{"formula": "Pb2Sn2SeTe2S", "sg": "Pm", "xc": "DFT-r2SCAN", "optical transition energy (median) [eV]": 2.098}
{"formula": "rhombohedral Li2CaAg2As2", "sg": "R-3m", "xc": "DFT-r2SCAN", "electronic density of states near the Fermi level (within about 0.4 eV) [states/eV per atom]": 0.082}
{"formula": "orthorhombic TaWO4", "sg": "Pmn21", "case": "(100)-oriented surface, film thickness 8.3 Å", "xc": "DFT-r2SCAN", "surface formation energy [J/m2]": 1.42}
{"formula": "SrLaO4", "sg": "Cm", "case": "(010) surface, 8.1 Å film", "xc": "DFT-PBEsol", "work function Φ [eV]": 4.29}
{"formula": "tetragonal Mo4Cr", "sg": "I4/m", "case": "(110)-oriented surface, film thickness 9.7 Å", "xc": "r2SCAN+rVV10", "surface formation energy [J/m2]": 3.68}
{"formula": "cubic AuBiAs", "sg": "P213", "case": "(001)-oriented surface, film thickness 13.1 Å", "xc": "PBEsol+D3(BJ)", "electronic density of states near the Fermi level (within about 0.2 eV) [states/eV per atom]": 0.393}
{"formula": "monoclinic HfWTi2O8", "sg": "C2/m", "xc": "DFT-HSE06", "electronic density of states near the Fermi level (within about 0.4 eV) [states/eV per atom]": 0.111, "DOS spin polarization near EF [%]": 99.07, "maximum local spin moment [Bohr magnetons]": 0.745}
{"formula": "monoclinic Zn2MgCdS3Se", "sg": "Pm", "xc": "DFT-HSE06", "cell volume per atom [Å³/atom]": 22.7}
{"formula": "tetragonal SrHN", "sg": "I4mm", "xc": "HSE12", "calculated minimum direct energy gap [eV]": 3.440}
{"formula": "orthorhombic MgAg2GeS4", "sg": "Pmn21", "case": "neutral vacant magnesium site, 32-atom host supercell", "xc": "DFT-r2SCAN", "mean outward NN displacement Δr around the defect [Å]": -0.089, "maximum change in position of a host atom [Å]": 0.265}
{"formula": "monoclinic PtPd4Bi", "sg": "C2/m", "case": "(010)-oriented surface, film thickness 8.5 Å", "xc": "DFT-r2SCAN", "work function Φ [eV]": 4.74}
{"formula": "tetragonal AuCu4", "sg": "I4/m", "case": "(110)-oriented surface, film thickness 16.5 Å", "xc": "DFT-PBEsol", "surface formation energy [J/m2]": 1.80, "measured": "Cu0.8Au0.2 (alloy): mean surface energy 1.16 J/m² (1123 K)"}